First-principles data

Zr₂AuZn (P4/mmm) by DFT-r2SCAN → field gradient Vzz (Zr) 0.67 ×10²¹ V/m², field gradient's asymmetry (Zr) 0.00, quadrupole coupling size (Zr) 2.84 MHz, highest NQR line (Zr) 0.853 MHz, field gradient Vzz (Zn) -2.60 ×10²¹ V/m², field gradient's asymmetry (Zn) 0.00
SrFeAl₁₁ (C2/m) by DFT-r2SCAN → field gradient Vzz (Sr) -1.34 ×10²¹ V/m², field gradient's asymmetry (Sr) 0.35, quadrupole coupling size (Sr) 9.86 MHz, highest NQR line (Sr) 1.63 MHz, field gradient Vzz (Fe) 0.85 ×10²¹ V/m², field gradient's asymmetry (Fe) 0.01
TiNb₂Cu (P4mm) by DFT-r2SCAN → nearest neighbours (Ti–Cu) 2.74 Å, nearest neighbours (Nb–Cu) 2.77 Å, nearest neighbours (Nb–Nb) 2.77 Å
YCu4Ge2 (P42/mnm) by DFT-r2SCAN → nearest neighbours (Cu–Ge) 2.45 Å, nearest neighbours (Y–Ge) 2.95 Å
Ti₃O (Cmmm) by DFT-r2SCAN (remark: metallic, and in good metals electrons carry most of the heat) → electronic thermal conductivity by Wiedemann Franz at 300 K 30 W/(m K), bulk over shear modulus 1.54, longitudinal sound speed 7.68 km/s, transverse sound speed 4.53 km/s, mean sound speed 5.02 km/s, Debye temperature 630 K, minimum lattice thermal conductivity 1.7 W/(m K)
RaMnSbF (P4/nmm) by r2SCAN+rVV10 → field gradient Vzz (Ra) 5.78 ×10²¹ V/m², field gradient's asymmetry (Ra) 0.00, field gradient Vzz (Mn) 1.30 ×10²¹ V/m², field gradient's asymmetry (Mn) 0.00, quadrupole coupling size (Mn) 10.4 MHz, highest NQR line (Mn) 3.11 MHz
Na₂PbVCl₆ (R3) by r2SCAN+U+rVV10 → mean Bader basin volume (Na) 9.1 Å³, mean Bader basin volume (Pb) 24.2 Å³, mean Bader basin volume (V) 11.7 Å³, mean Bader basin volume (Cl) 32.1 Å³
CaLa₃Co₂O₈ (Cm) by r2SCAN+U → formation energy -2.90 eV per atom